With r2SCAN, we obtain for MnNi3TeSe3 in R3m, no. 160 a density of states within about 0.4 eV of the Fermi level of 0.623 states/eV per atom.

Calculations on Ca at the Y position (site 2 of 2) in YPtAs in P63/mmc, no. 194 (25% Ca doping) with HSE06 yield a density of states within about 0.4 eV of the Fermi level of 0.184 states/eV per atom.

Calculations on NbMo3S2Se6 in P3m1, no. 156 with vdW-DF-cx yield a density of states within about 0.4 eV of the Fermi level of 0.231 states/eV per atom.

With r2SCAN, we obtain for the (100) face of GdPtSi in I41md, no. 109 (slab thickness = 8.2 Å) (remark: doubtful: it includes the strain energy of another functional's geometry) a surface energy of 1.5 J/m².